Simulation summary

C2/m β-Ga₂O₃ with 2.5% Hf substitution on the Ga sublattice (9.5×10²⁰ dopants/cm³) (neutral dopants periodically arranged on sites with 6-fold oxygen coordination, undoped lattice constants from r2SCAN, SOC omitted) was studied in LAK on r²SCAN geometries (remark: not checked against measurements), where its average energy above the valence band maximum of the Hf d level in the conduction band equals 6.06 eV, its conduction-band Hf d-level bottom (VBM set to zero) equals 5.55 eV, its upper edge of the Hf d level in the conduction band relative to the VBM equals 6.53 eV, its proportion of states occupied in the conduction-band Hf d level equals 0.0 % and its percentage hafnium character of the resonant Hf d level in the conduction band equals 53 %.